Computed values

PBEsol run on tetragonal TiH2 finished: formation energy = -0.61 eV per atom; vs experimental value: formation enthalpy = -144.3 kJ/mol (298.15 K)